Calculated properties

GGA-PBEsol gives a (100)-oriented MnP-type RuP surface (thickness t = 5.5 Å) a specific surface energy of 2.54 J m-2.